r2SCAN0 predicts that dioptase (CuSiO3·H2O) has a formation energy of -1.8 eV per atom. When CuSiO3·H2O (R-3) is measured, the formation enthalpy is -324.8 kcal/mol for CuSiO3(H2O), or -1.761 eV/atom (dioptase).
BLYP predicts that tetragonal barium peroxide (space group I4/mmm, #139) has a formation energy of -2.0 eV per atom. Experiment gives it a formation enthalpy of -629.7 kJ/mol (298 K).
BLYP gives NaI (space group Fm-3m) a formation energy of -1.4 eV per atom. When it is measured, the formation enthalpy is -69 kcal/mol (rock salt).
MS2 gives Ba2InSe5Y (space group Cmc21, #36) a formation energy of -1.8 eV per atom.
DFT-LDA predicts that AuI3Rb (space group C2/m, #12) has a formation energy of -0.7 eV per atom.
PBE+D3 predicts that LiCu3TiS4 (space group P-43m) has a formation energy of -0.8 eV per atom.
RPBE gives CaTi2O4-type magnesium chromite a formation energy of -2.0 eV per atom. In the lab, MgCr2O4 (picrochromite, Fd-3m) shows a formation enthalpy of -1783.6 kJ/mol (298.15 K).
PET-OMATPES (a learned potential that was trained on r2SCAN), at its own relaxed structure and not DFT's gives FeB-type manganese monoboride (space group Pnma, #62) a formation energy of -0.5 eV per atom. When it is measured, the formation enthalpy is -75.3 kJ/mol (orthorhombic, 298.15 K).